Q: What does WC give for orthorhombic ScSbO₄ (Cmmm)?
A: The hole mass (harmonic mean over directions) is 1.623 m_e.

Q: What does DFT-PBEsol give for CsInO2 (P63/mmc) (at 8 GPa)?
A: The hole mass (harmonic mean over directions) is 0.904 m_e.

Task: estimate the DFT-PBEsol result for trigonal TiSiC₂ (P3m1).
Answer: hole mass (harmonic mean over directions) 0.585 m_e

Task: estimate the DFT-PBEsol result for orthorhombic Sn₂GeSiO₈ (Cmmm).
Answer: hole mass (harmonic mean over directions) 1.364 m_e, shear modulus (Hill average) 116.6 GPa, Young's modulus (Hill average) 298.4 GPa, Poisson's ratio (Hill average) 0.280 and longitudinal speed of sound in a polycrystal 7.826 km/s